Simulation summary

1. a-InGaZnO<sub>4</sub> (low density, 5.24 g/cc), O atom (bonded to 1 In, 1 Ga and 1 Zn at 1.85 to 2.03 Å), pristine, quenched model 1: r2SCAN with semicore states (remark: such values missed their lab check; a learned potential made the glass) ¹⁷O QCC (C_Q) 5.85 MHz